Calculated properties

DFT-r2SCAN predicts that Mn4Ir2GaSi [P-4m2] has a reflectivity (450 nm) of 54 %, a reflectivity (550 nm) of 49 %, a reflectivity (633 nm) of 52 % and a reflectivity (650 nm) of 52 %.
DFT-r2SCAN predicts that LaIn2Ge2 [No. 164] has a reflectivity (450 nm) of 52 %, a reflectivity (550 nm) of 55 %, a reflectivity (633 nm) of 52 % and a reflectivity (650 nm) of 53 %.
DFT-r2SCAN predicts that Ni2PtCu [No. 65] has a reflectivity (450 nm) of 61 %, a reflectivity (550 nm) of 65 %, a reflectivity (633 nm) of 68 % and a reflectivity (650 nm) of 69 %.
DFT-r2SCAN gives Ca2AuZn3Al4 [No. 115] a reflectivity (450 nm) of 53 %, a reflectivity (550 nm) of 56 %, a reflectivity (633 nm) of 52 % and a reflectivity (650 nm) of 52 %.
DFT-r2SCAN gives Sc6PTe3Se2 [C2/m] a reflectivity (450 nm) of 25 %, a reflectivity (550 nm) of 25 %, a reflectivity (633 nm) of 33 % and a reflectivity (650 nm) of 35 %.
DFT-r2SCAN predicts that Mg8Cu2In [No. 12] has a reflectivity (450 nm) of 83 %, a reflectivity (550 nm) of 84 %, a reflectivity (633 nm) of 84 % and a reflectivity (650 nm) of 84 %.
r2SCAN+rVV10 predicts that CsAgCl3 [I4/mmm] has a reflectivity (450 nm) of 3 %, a reflectivity (550 nm) of 14 %, a reflectivity (633 nm) of 30 % and a reflectivity (650 nm) of 35 %.
DFT-r2SCAN predicts that Hf2CoCu [No. 225] has a reflectivity (450 nm) of 42 %, a reflectivity (550 nm) of 46 %, a reflectivity (633 nm) of 52 % and a reflectivity (650 nm) of 51 %.
r2SCAN+U predicts that Sr2CuRuO6 [No. 87] has a reflectivity (450 nm) of 29 %, a reflectivity (550 nm) of 30 %, a reflectivity (633 nm) of 28 % and a reflectivity (650 nm) of 28 %.
DFT-r2SCAN predicts that NiCuBi [P4/nmm] has a reflectivity (450 nm) of 47 %, a reflectivity (550 nm) of 58 %, a reflectivity (633 nm) of 56 % and a reflectivity (650 nm) of 55 %.
DFT-r2SCAN predicts that Rh7Ge [No. 225] has a reflectivity (450 nm) of 69 %, a reflectivity (550 nm) of 75 %, a reflectivity (633 nm) of 77 % and a reflectivity (650 nm) of 77 %.
DFT-r2SCAN gives SrLa2YS4 [No. 10] a reflectivity (450 nm) of 10 %, a reflectivity (550 nm) of 24 %, a reflectivity (633 nm) of 40 % and a reflectivity (650 nm) of 46 %.